formula  symmetry  functional  ε1 at 633 nm  optical dielectric constant (imaginary part, 633 nm)
SrIn2Ge  P21/m  r2SCAN  -2.1  25